{"formula": "CuGaSSe", "sg": "I2_12_12_1, no. 24", "xc": "HSE06's gap, shifted by Allen-Heine-Cardona theory (r2SCAN) and a learned potential's expansion (of a structure that only it relaxed)", "renormalised energy gap at 300 K based on r2SCAN phonons [eV]": 1.63}